Simulation summary

PdPbBr6 [R-3m, #166]; MACE-MPA-0 (machine-learned potential) (remark: doubtful: it includes the strain energy of another functional's geometry); ΔEf: -0.62 eV per atom
Ir3Pt2Al5 [P4/mmm, #123], -1% biaxial strain in the (001) plane; MACE-MPA-0 (machine-learned potential); atomic volume: 14.0 Å3/atom
Pb3HgTe4 [P1, #1]; AM05; computed direct gap Eg,dir: 0.910 eV
HfRu2NiGe2 [P-4m2]; DFT-PBEsol; ΔEf: -0.27 eV per atom
BiGaTeO6 [P312, #149]; DFT-PBEsol; elastic stiffness constant C13: 95.61 GPa; elastic stiffness constant C33: 177.4 GPa; elastic stiffness constant C44: 73.03 GPa; ν_VRH: 0.306; polycrystalline P-wave velocity: 5.662 km s⁻¹; isotropic aggregate VS: 2.996 km s⁻¹
Ta2WMo6 [C2/m, #12], +2% uniaxial strain along [001]; r²SCAN+SOC; DOS within ~0.2 eV of EF: 0.453 states/eV per atom
Pb3CdTe4 [R-3m, #166], +2.4% biaxial strain in the (0001) plane, other dimensions held; DFT-HSE06; me*: 0.15 mₑ
CdPb3Se2Te2 [R3m, #160], on the lattice of MgPb3Se2Te2; DFT-PBEsol; computed band gap Eg: 0.38 eV
NaBaTiBiO6 [F-43m, #216], +1% biaxial strain in the (001) plane, other dimensions held; SCAN+rVV10 (remark: doubtful); hole effective mass (harmonic mean over directions): 1.343 mₑ
Au5Sn [R32, #155]; PET-OMat-S (machine-learned potential); ΔEf: -0.06 eV per atom; vs measured: formation enthalpy -34.8 kJ/mol (ζ′, hcp)
LaHfSbO6 [P312, #149], +1% biaxial strain in the (11-20) plane, other dimensions held; SevenNet-0 (machine-learned potential); total energy per atom referenced to zero strain: 2.441 meV atom⁻¹; avg. in-plane stress (+ = tension): 2.616 GPa
Nb7Ge [I4/mmm, #139]; DFT-PBEsol; ΔEf: -0.08 eV per atom